Computed values

1. Bi2S3Sb2Te3, Pb dopant on a Sb site (site 1 of 2) in a sheet, 1 out of 4: r2SCAN (remark: doubtful: it includes the strain energy of another functional's geometry) ΔE_sub -0.04 eV
2. rocksalt NSc, O dopant on a N site, 1 out of 16: PBEsol ΔE_sub -3.11 eV